| crystal | symmetry | system | method | remark | result |
|---|---|---|---|---|---|
| indium niobium nitride InNbN2 | #194 | - | HSEsol | - | formation energy -0.50 eV per atom |
| strontium zinc oxide Sr4Zn2O | #129 | - | DFT-r2SCAN | - | volume 28.1 Å³ per atom |
| MgAuGa2 | P-3m1 | - | DFT-r2SCAN | - | volume 19.2 Å³ per atom |
| nickel cobalt tin telluride NiCo3Sn6Te6 | #1 | - | DFT-r2SCAN | - | calculated band gap 0.00 eV |
| CoHf(BO3)2 | R-3 | - | r²SCAN+U | - | formation energy -2.77 eV per atom |
| Ca2Hf3O8 | P-1 | - | DFT-HSE06 | - | volume 13.2 Å³ per atom |
| lithium chromium telluride LiCrTe2 | #164 | - | DFT-r2SCAN | - | formation energy -0.75 eV per atom |
| Hf2O3S | #129 | ion: O, by: vacancy, directions: 1 | r²SCAN+rVV10 (on a learned potential's structures, which DFT didn't relax again where its forces were small, with any size correction from that potential's own relaxations) | here with no correction for the supercell's size | migration barrier for O by vacancies along the easiest path 0.37 eV |
| intermetallic ScCu24Al7 | #225 | (1 0 0) surface | DFT-r2SCAN | - | surface energy 1.75 J/m² |
| Ag2HgSiS4 | #82 | - | DFT-HSE06 | - | calculated band gap 1.95 eV |
| LiYH4 | I41/a | - | DFT-HSE06 | - | calculated band gap 3.63 eV |
| cesium tantalum sulfide Cs4Ta2S11 | #29 | - | DFT-HSE06 | - | calculated least direct gap 2.66 eV |